DFT results

When a single Mo adatom on a pseudomorphic Pd bilayer on Mo(110) is calculated with GGA-PBEsol (remark: the same calculation in r2SCAN+rVV10 missed its lab check on metal adatoms; a lower site may have been missed; the adatom is metastable, as it's lower once it enters or rearranges the surface; the adatom is partly embedded, or the surface buckles under it; the added element's arrangement is assumed), the adsorption energy from the free atom (negative if bound) is -5.159 eV.